DFT results

Compound  Case  Functional  Remark  Result
OH- and NH-terminated β-Si3N4(0001) (6.0 OH/nm², 6.0 NH/nm²)  reaction C3H9Si* + H2 → C3H10Si + H* at a full inhibitor layer of (dimethylamino)trimethylsilane (bound by SiMe3(NMe2) + H* → SiC3H9* + C2H7N; 2.0 per nm²), lateral cell area: 1.50 nm²  r²SCAN+rVV10  the slab has a lower form  Si–H separation at the saddle point for the bond that forms 1.73 Å; H–O separation at the saddle point for the bond that forms 1.34 Å; H-H distance at the transition state, for a bond that the reaction breaks 0.91 Å; Si–O separation at the saddle point for the bond that breaks 2.10 Å; minimum possible magnitude of the transition state's imaginary frequency 926 cm^-1; ZPE(TS) − ZPE(separated reactants) 0.11 eV
a-Al2O3 slab with 7.2 surface OH per nm²  reaction C4H12NSi* + H2 → C4H13NSi + H* at a full inhibitor layer of bis(dimethylamino)dimethylsilane (bound by SiMe2(NMe2)2 + H* → SiC4H12N* + C2H7N; 1.8 per nm²), lateral cell area: 1.11 nm²  r²SCAN+rVV10  one patch of a glass that a learned potential made; the slab has a lower form  Si–H separation at the saddle point for the bond that forms 1.76 Å; H–O separation at the saddle point for the bond that forms 1.08 Å; H-H distance at the transition state, for a bond that the reaction breaks 1.19 Å; Si–O separation at the saddle point for the bond that breaks 1.80 Å; minimum possible magnitude of the transition state's imaginary frequency 691 cm^-1
(110)-oriented Si with an otherwise H-saturated surface  reaction Si2H5* + H* → SiH2* + SiH4(g) (elimination from an adsorbed fragment; the group's SiH3 leaves with the other site's H, and its Si atom bonds to that site) at two bonded surface atoms (Ge-Si2H5 and Ge-H), periodic cell with a 1.25 nm² cross section  r²SCAN+rVV10  -  saddle-point distance R(Si···H) of the bond formed in the reaction 1.52 Å; saddle-point distance R(Si···Ge) of the bond formed in the reaction 3.28 Å; Si-Si distance at the transition state (a bond that the reaction breaks) 3.54 Å; saddle-point distance R(Ge···H) of the bond broken in the reaction 2.09 Å